{"formula": "Ti2AlN", "sg": "R3m", "case": "neutral Ti vacancy (site 2 of 2), 28-atom cell, from the pure elements", "xc": "HSE", "remark": "doubtful: it includes the strain energy of another functional's geometry", "defect formation energy [eV]": 3.48}
{"formula": "TiW5AlCu", "sg": "Pmm2", "xc": "WC", "density of states within about 0.4 eV of the Fermi level [states/eV per atom]": 0.892}
{"formula": "Ti2ZnO", "sg": "P21/m", "case": "neutral Ti interstitial, 32-atom cell, from the pure elements", "xc": "r2SCAN+D3(BJ)-ATM", "defect formation energy [eV]": 1.98}
{"formula": "CoPd2", "sg": "I4/mmm", "case": "(0 0 1)-oriented surface, 16.6 Å film", "xc": "r2SCAN+rVV10", "remark": "doubtful: it includes the strain energy of another functional's geometry", "surface energy [J/m²]": 1.79}
{"formula": "TaTi3Co12", "sg": "Immm", "xc": "EAM (force field)", "transverse speed of sound in a polycrystal [km/s]": 2.567, "elastic Debye temperature [K]": 369.4}
{"formula": "Sc5Si3", "sg": "I4/mcm", "measured": "Sc5Si3 (P63/mcm): band gap = 0 eV (metallic, no gap)", "xc": "HSE", "computed band gap [eV]": 0.00}
{"formula": "SrMg6Al2", "sg": "P4/mmm", "case": "V_Al⁰, 72-atom cell", "xc": "GGA-PBEsol", "density of states within about 0.4 eV of the Fermi level [states/eV per atom]": 0.461}
{"formula": "Cd2HgZn3S6", "sg": "Pm", "xc": "OFR2", "remark": "doubtful: it includes the strain energy of another functional's geometry", "energy of formation [eV per atom]": -0.70}
{"formula": "YbAs (ytterbium arsenide)", "sg": "Fm-3m", "case": "Ti_Yb, 1 in 16", "xc": "r²SCAN", "change in volume per atom [%]": -1.869}
{"formula": "Sc6ReO12", "sg": "R-3", "case": "(10-11) surface, 11.7 Å film", "xc": "vdW-DF-cx", "electron affinity [eV]": 4.28}
{"formula": "Sc2InN3", "sg": "Pmmn", "case": "(0 1 0)-oriented surface, 6.8 Å film", "xc": "HSE", "computed band gap [eV]": 2.21}
{"formula": "hexagonal perovskite Ba5Ta4O15", "case": "Mn_Ta (3-fold site), 1 in 4", "xc": "GGA-PBEsol", "net spin moment of the cell [μB]": 2, "largest spin moment on one atom [μB]": 1.558}
{"formula": "Heusler MnCo2Sb", "sg": "Fm-3m", "xc": "r²SCAN", "lattice constant a [Å]": 5.975, "density [g/cm³]": 9.170, "mean distance to the nearest neighbour [Å]": 2.587, "mean distance from Sb to its 8 nearest neighbours [Å]": 2.587}
{"formula": "BaAgVTe3", "sg": "P21/m", "case": "(001) surface, 9.5 Å film", "xc": "HSE", "remark": "doubtful", "computed band gap [eV]": 0.59}
{"formula": "Pd3ZnIn2", "sg": "P4/mmm", "case": "Pt substituting for Pd (next to 4 In, 6 Pd and 4 Zn), 1 in 12", "xc": "SOGGA", "remark": "doubtful: it includes the strain energy of another functional's geometry", "substitution energy [eV]": 0.13}
{"formula": "ZrTiSi", "sg": "I4/mmm", "case": "(0 0 1)-oriented surface, 14.7 Å film", "xc": "HSE", "computed band gap [eV]": 0.00}